With the study of doping limits (r2SCAN, against HSE06's band edges), we obtain for Ca<sub>2</sub>Rb<sub>3</sub>SbO<sub>6</sub> [C2/m] a p-type Fermi level limit above E<sub>v</sub> of 0.65 eV and an n-type doping limit (E<sub>CBM</sub> − E<sub>F</sub>) of 1.35 eV. Calculations on GaRhEuGe [Pnma] with r2SCAN yield an atomic volume of 19.8 Å³ per atom. Calculations on Mn7As8 [Fm-3m] with r2SCAN yield a shear modulus G of 34 GPa and an E of 87 GPa. Calculations on Sn<sub>16</sub>In<sub>15</sub>SbO<sub>56</sub> [R-3m] with r2SCAN yield an E<sub>form</sub> of -1.74 eV per atom.